DFT results

[PBE0] zinc blende Si0.5Ge0.5 (remark: doubtful: it includes the strain energy of another functional's geometry): mixing energy relative to Si and Ge in the Fd-3m structure = 16.00 meV per atom